Calculated properties

GaGe3Te4Y8 (R-3m), substitutional Sn impurity at the Ge site, 1/6 substitution by r²SCAN => substitution energy E_sub 0.6 eV
stibnite antimony trisulfide, substitutional Ge impurity at the Sb site (3-fold site), 1/16 substitution by rVV10 => substitution energy E_sub 0.7 eV
CuMg3Sc4 (P4/mmm), substitutional Cd impurity at the Mg site (13-fold site), 1/12 substitution by r²SCAN => substitution energy E_sub -0.6 eV
CoPd2Sc3 (P4/mmm), substitutional Fe impurity at the Co site, 1/4 substitution by PBEsol => substitution energy E_sub 0.3 eV
Cd5Hg2Te7 (Cm), Se substituting for Te (site 3 of 7), 1 in 21 by BEEF-vdW (remark: doubtful: it includes the strain energy of another functional's geometry) => substitution energy E_sub -0.2 eV
Mo3S4Se4V (Imm2), substitutional W impurity at the Mo site (next to 4 S and 2 Se), 1/6 substitution by r2SCAN+rVV10 => substitution energy E_sub 0.3 eV
HfSSe5Zr2 (P3m1), substitutional Br impurity at the Se site (site 3 of 5), 1/20 substitution by LDA (remark: doubtful: it includes the strain energy of another functional's geometry) => substitution energy E_sub -0.5 eV
In2O6SnSr (R3), substitutional Ga impurity at the Sn site, 1/4 substitution by SevenNet-0 (machine-learned potential) => substitution energy E_sub 1.0 eV
CSn3Zr5 (P63/mcm), substitutional In impurity at the Sn site, 1/12 substitution by PBEsol => substitution energy E_sub 0.8 eV
I3Li2Tl (P-4m2), substitutional Hg impurity at the Tl site, 1/4 substitution by r²SCAN => substitution energy E_sub 1.9 eV
As2Ga5InP4 (C222), substitutional Se impurity at the As site, 1/4 substitution by LDA (remark: doubtful: it includes the strain energy of another functional's geometry) => substitution energy E_sub 0.4 eV
alpha-magnesium sesquicarbide, substitutional Au impurity at the Mg site, 1/12 substitution by PBEsol+D3(BJ) (remark: doubtful: it includes the strain energy of another functional's geometry) => substitution energy E_sub 3.5 eV